Calculated properties

At the HSE06 level, Ba3SrGa4Al2O12Te (space group Cm) shows a calculated minimum direct band gap of 3.17 eV and a calculated E_g^SOC of 2.98 eV.

Experimentally, CdSe (wurtzite, P63mc) has an ionisation energy of 6.62 eV (photothreshold). According to r2SCAN, wurtzite CdSe(10-10) surface has an IP of 5.96 eV.

According to r²SCAN+rVV10, CuAu3Ga3AlTe8 (space group P-4) has a ρ of 6.87 g/cm^3 and an atomisation energy per atom of 3.29 eV per atom.

At the r²SCAN+rVV10 level, the (010) surface of CdZnS2 (space group Pna21) shows a surface energy of 0.59 J/m^2.

At the r2SCAN level, β-GaN shows a max. principal κ_L (300 K, BTE, r2SCAN) of 224.11 W/m·K and a r2SCAN gain in phonon thermal conductivity at room temperature with all elements monoisotopic of 44.2 %.

According to PBEsol+DMFT at 600 K with no U on the anions, paramagnetic, at long wavelengths, PbFe2O4 (space group Pnma) (double counting: following, bands: pbesol, kelvin: 600, wavelength: 633) has a n(ω→0) from DMFT of 2.45.

According to LDA, the (210) surface of PrRu4B4 (space group P42/n) has a surface energy of 2.60 J/m^2.

According to r²SCAN+U, NiTiO4 (space group I41md) has a formation energy from the elements of -1.88 eV per atom.

At the r2SCAN level, GaGe2Si4As (space group I-42m) (temperature: 300) shows a max. principal κ_L (300 K, BTE, r2SCAN) of 93.25 W/m·K, a lattice contribution to the thermal conductivity at room temperature (directional average, single isotope per element, r2SCAN + BTE) of 108.71 W/m·K, a four-phonon contribution to the total scattering rate of heat-carrying phonons at room temperature (BTE, r2SCAN) of 11.7 %, a Λ_50 at room temperature (phonon BTE, r2SCAN) of 570.2 nm, a lattice thermal conductivity along the a axis at room temperature from the Boltzmann transport equation with r2SCAN of 93.25 W/m·K and a phonon thermal conductivity along b at room temperature from r²SCAN Boltzmann transport calculations of 93.25 W/m·K.

According to the Bethe-Salpeter equation (on r²SCAN's bands), BaTeF6 (space group P21) (gap: G0W0) has a BSE-calculated electron–hole binding energy of the lowest-lying spin-singlet exciton of 1.750 eV, an energy of the first bright exciton relative to the lowest singlet exciton of 0.000 meV, an energy of the first non-dark singlet exciton relative to the lowest singlet of 0.000 meV, a total oscillator strength per unit volume of the lowest-energy bright exciton of 1.45 per nm³, a polarization-maximized oscillator strength of the lowest bright excitonic transition of 4.3 per nm³ and a singlet–triplet exchange splitting of the lowest exciton of 1302.8 meV.

According to r2SCAN, HgGaAlGeAs4(100) surface (space group P222) has a surface energy of 0.65 J/m^2.

According to r²SCAN+rVV10, In7Se2S7 (space group P3m1) has a formation energy from the elements of -0.70 eV per atom.

According to r2SCAN, Li3BO (space group R-3m) has an atomic volume of 8.2 Å3/atom.

According to Boltzmann equation in PET-MAD, on a structure that the potential relaxed and DFT didn't, Bi3SbO7 (space group P-1) (temperature: 300) has a relative coherence contribution to the lattice thermal conductivity at room temperature (BTE, machine-learned potential) of 37.48 %, a τ_4ph⁻¹/τ_tot⁻¹ for heat-carrying phonons at room temperature (machine-learned potential, Boltzmann equation) of 17.0 %, a phonon mean free path at 50% cumulative lattice thermal conductivity at room temperature (BTE, machine-learning potential) of 3.9 nm, a κ_lat (a axis, 300 K, MLIP-BTE) of 1.19 W/m·K, a MLIP-based phonon thermal conductivity in the b direction at room temperature from Boltzmann transport theory of 1.02 W/m·K and a c-axis κ_lat at room temperature from Boltzmann transport with a machine-learned force field of 1.77 W/m·K.

According to HSE06, MgPtTeO6 (space group P321) has a calculated energy gap of 2.65 eV.

At the r²SCAN+U level, Cu3AsO3 (space group I-43d) shows a formation energy from the elements of -0.79 eV per atom.

According to HSE06, Be4GeSiSe4 (space group R3m) has a calculated minimum direct band gap of 2.63 eV.

At the r²SCAN+rVV10 with independent particles and HSE06's gap, where absorption reaches 1 per μm level, Pb4MgSeS4 (space group I4/m) (gap: HSE06, wavelength: 589, thickness: 500) (remark: by direct transitions alone, 0.12 eV above the indirect gap) shows an absorption onset (α = 1 μm⁻¹) of 1.69 eV.

According to PBEsol, Fe4CoAlSi4 (space group R3m) has a bulk modulus K of 247 GPa.

According to r²SCAN+rVV10, the (010) surface of Tl5SrTiTaSe8 (space group P2) has a surface energy of 0.32 J/m^2.

According to vdW-DF-cx, BiPdSbO6 (space group P312) has an atomic volume of 13.2 Å3/atom.

At the r2SCAN level, Al8Si15As9 (space group P-4m2) shows a calculated energy gap of 0.00 eV.

At the r2SCAN level, MgHg3As16 (space group P1) (temperature: 600, carriers: electrons, doping: 19) shows an AMSET n-type PF_best/PF_worst at 600 K and the optimal doping for the best axis of 1.1, a maximum figure of merit zT under electron doping at 600 K using an assumed lattice thermal conductivity of 0.69, a deformation potential constant E_1 for electrons of 1.2 eV, an ε_∞ (AMSET input) of 14.3, a low-frequency dielectric constant used as input to AMSET of 19.3 and an effective PO phonon energy ħω_PO of 9 meV.

At the r2SCAN level, CaCu2Ga (space group Pna21) shows a minimum over directions of the phonon-limited resistivity ρ at room temperature (r2SCAN, with SOC correction if any) of 13.95 micro-ohm cm.